{"formula": "ordered Cs1.5Rb0.5LiSb", "sg": "Pm, No. 6", "xc": "LDA", "remark": "doubtful: it includes the strain energy of another functional's geometry", "mixing energy relative to Cs2LiSb and Rb2LiSb in the Cmcm structure [meV atom⁻¹]": 2.61}